Calculated properties

With r2SCAN meta-GGA, we obtain for La2PtGa8 (P4/mmm) a spectral extent of optical hyperbolicity of 0.00 eV and an average interband ε₂ between 800 and 2500 nm of 45.